First-principles data

Ga3SeS2 (space group Cm, No. 8)
functional: rVV10
E_form: -0.68 eV atom⁻¹

Mg2Si (space group Fm-3m), (111) surface, 11.0 Å film
functional: DFT-LDA
ionisation energy: 3.52 eV

Ti8C4O3 (space group C2/m, No. 12), neutral missing Ti atom (next to 2 C and 3 O), 30-atom simulation cell
functional: r2SCAN meta-GGA
density of electronic states g(E) within roughly 0.4 eV on either side of the Fermi level: 0.403 states/eV per atom

Al4Zn3La2Mg (space group P-4m2, No. 115), neutral Mg-on-Al antisite (site 2 of 3), 30-atom simulation cell
functional: r2SCAN meta-GGA
density of electronic states g(E) within roughly 0.4 eV on either side of the Fermi level: 0.327 states/eV per atom

Cu2Pt, film, in (001) orientation,, ca. 11 Å thick, outermost copper exchanged for iron
functional: HSEsol
calculated energy gap: 0.00 eV

Sn5Si7 (space group Pmm2, No. 25), neutral missing Si atom (site 4 of 7), 24-atom simulation cell
functional: PBEsol0
remark: doubtful
net spin magnetisation per cell: 0.500 Bohr magnetons
largest local magnetic moment (spin contribution): 0.098 Bohr magnetons

AgLa2F8(010) surface (space group C2/m, No. 12), thickness t = 11.3 Å
functional: r2SCAN+SOC
remark: doubtful: it includes the strain energy of another functional's geometry
surface formation energy: 0.46 J/m^2

Sn3In2Ba3 (space group Cmcm, No. 63), Cd-for-Sn substitution (9-fold site), 8.33% Cd substitution
functional: r2SCAN meta-GGA
lattice parameter along the a axis: 4.958 Å
unit cell dimension b: 13.32 Å
cell parameter along the c axis: 17.03 Å
average of the 2 shortest interatomic distances from the doping site: 3.053 Å
volumetric strain based on volume per atom: 0.235 %

La3Rh2C2N3 (space group I4/mmm), neutral La vacancy (6-fold site), 50-atom cell
functional: r2SCAN meta-GGA
density of electronic states g(E) within roughly 0.4 eV on either side of the Fermi level: 0.249 states/eV per atom

In2PdPt2Zr3Mg(010) surface (space group Amm2, No. 38), thickness t = 19.6 Å
functional: HSE06 hybrid DFT
remark: doubtful: it includes the strain energy of another functional's geometry
surface formation energy: 1.84 J/m^2

VZn2AcN4(100) surface (space group I-42m, No. 121), thickness t = 10.7 Å
functional: HSE06 hybrid DFT
avg. NN distance rNN: 1.946 Å
z_max − z_min of the slab's atomic positions: 9.935 Å
shortest interatomic distance d_min: 1.764 Å

BiOsBaO6 (space group P312, No. 149), neutral interstitial Cu, 27-atom simulation cell
functional: r2SCAN meta-GGA
density of electronic states g(E) within roughly 0.4 eV on either side of the Fermi level: 0.184 states/eV per atom
spin polarization around the Fermi energy: 81.55 %
net spin magnetisation per cell: 4 Bohr magnetons
largest local magnetic moment (spin contribution): 0.765 Bohr magnetons